Calculated properties

DFT (r2SCAN) run on fluorine on an interstitial interface site of a TiN(001) film on Si(001), 1.35×10¹⁴/cm² (remark: an idealized interface; this method failed its lab check) finished: Δφ_Bn, doped minus clean interface = 0.03 eV
DFT (r2SCAN) run on Sn substituting for Ge at the NiGe(001)/Ge(001) interface, 1.03×10¹⁴/cm² (remark: the Fermi level reaches a band edge; an idealized interface; this method failed its lab check) finished: Δφ_Bn, doped minus clean interface = 0.00 eV
hybrid DFT (HSE06) run on N in place of Si at the interface of NiSi(001) on Si(001), 1.12×10¹⁴ per cm² (remark: another sort of site lies lower; a nearly equal site gives another shift; a coarse k-mesh; this method puts another site lower; an idealized interface; the same calculation in r2SCAN failed its lab check) finished: Δφ_Bn, doped minus clean interface = -0.10 eV
DFT (r2SCAN) run on N in place of Si at the interface of CoSi2(001) on Si(001), with half a plane of Co, 1.69×10¹⁴ per cm² (remark: another sort of site lies lower; a lone dopant may differ; an idealized interface; this method failed its lab check) finished: Δφ_Bn, doped minus clean interface = -0.16 eV
DFT (r2SCAN) run on Al substituting for Si at the type-A CoSi₂(111)/Si(111) interface, 0.65×10¹⁴/cm² (remark: an idealized interface; this method failed its lab check) finished: Δφ_Bn, doped minus clean interface = -0.03 eV
DFT (r2SCAN) run on Ga in place of Si at the interface of C54-TiSi2(111) on Si(001), 1.12×10¹⁴ per cm² (remark: an idealized interface; this method failed its lab check) finished: Δφ_Bn, doped minus clean interface = 0.01 eV